ZrTiSe2Te2 (Pm), sheet, 1 layer by vdW-DF2 (remark: doubtful) -> density of states within about 0.2 eV of the Fermi energy 0.276 states/eV per atom
MnCdNa$_2$Cl$_6$ (R3), neutral sodium vacancy (V$_{Na}$) (site 1 of 2), vs. pure elements, 30 atoms/cell by DFT-PBEsol -> defect formation energy 3.43 eV
strontium orthosilicate (010) (Fddd), film thickness 7.6 Å by HISS -> calculated electronic band gap 4.32 eV
Ga5Al3Te3Se5 (P3m1), Bi substituting for Se (site 5 of 5), 1 in 15 by r2SCAN+rVV10 -> substitution energy E$_{sub}$ 2.07 eV